Ti4NiBe3 (space group Im-3m, #229) was studied in r²SCAN, where its largest atomic moment equals 0.81 μB, its magnetisation equals 0.25 T, its size of the spin polarisation at Fermi level equals 36 % and its lead of parallel spins over the best other order equals 61 meV per magnetic atom.
Li2Be2MnAl2O7 (space group P3m1, #156) was studied in r2SCAN+U, where its largest atomic moment equals 3.65 μB, its magnetisation equals 0.00 T and its lead of parallel spins over the best other order equals -483 meV per magnetic atom.
Within r²SCAN, Y2Mn2O3S2 (space group I-4m2, #119) is found to have a largest atomic moment of 3.84 μB, a magnetisation of 0.00 T and a lead of parallel spins over the best other order of -212 meV per magnetic atom.
Within r2SCAN+rVV10, MnTiTe2 (space group P63/mmc, #194) is found to have a largest atomic moment of 4.30 μB, a magnetisation of 0.00 T and a lead of parallel spins over the best other order of -71.9 meV per magnetic atom.